DFT results

PBE+D3(BJ) gives WReS3Se (P3m1) a volume of 18.0 Å³ per atom. PBEsol predicts that cubic Sr2NiMoO6 (+4.5% shear strain between [001] and [110]) has a mean distance to the nearest neighbour of 2.081 Å, a shortest distance from Ni to its first shell of neighbours of 1.997 Å and a longest distance from Ni to its first shell of neighbours of 1.998 Å.